{"formula": "orthorhombic BaSrMgBi2", "sg": "Cmc21", "case": "absolute temperature 600 K", "xc": "r²SCAN+rVV10", "frequency below which heat is carried (50%) [cm-1]": 31, "frequency below which heat is carried (90%) [cm-1]": 75}
{"formula": "rhombohedral CuSb3(PO4)6", "sg": "R3", "case": "absolute temperature 300 K", "xc": "r²SCAN", "frequency below which heat is carried (50%) [cm-1]": 58, "frequency below which heat is carried (90%) [cm-1]": 209}
{"formula": "Ba2ZnSi2S7", "sg": "C2/c", "case": "at 300 K", "xc": "r²SCAN+rVV10", "frequency below which heat is carried (50%) [cm-1]": 33, "frequency below which heat is carried (90%) [cm-1]": 81}
{"formula": "monoclinic Mn2Ge3O8", "sg": "C2/m", "case": "absolute temperature 600 K", "xc": "r²SCAN+U", "frequency below which heat is carried (50%) [cm-1]": 79, "frequency below which heat is carried (90%) [cm-1]": 216}
{"formula": "tetragonal SrLa2Se4", "sg": "I-42d", "case": "absolute temperature 600 K", "xc": "r²SCAN+rVV10", "frequency below which heat is carried (50%) [cm-1]": 48, "frequency below which heat is carried (90%) [cm-1]": 131}
{"formula": "cubic DyNiSb", "sg": "F-43m", "case": "absolute temperature 300 K", "xc": "r²SCAN", "frequency below which heat is carried (50%) [cm-1]": 73, "frequency below which heat is carried (90%) [cm-1]": 144}
{"formula": "Ge2TeSe", "sg": "Pmc21", "case": "at 300 K", "xc": "r²SCAN+rVV10", "frequency below which heat is carried (50%) [cm-1]": 59, "frequency below which heat is carried (90%) [cm-1]": 118}
{"formula": "monoclinic BaCuS3", "sg": "P21", "case": "absolute temperature 300 K", "xc": "r²SCAN+rVV10", "frequency below which heat is carried (50%) [cm-1]": 35, "frequency below which heat is carried (90%) [cm-1]": 77}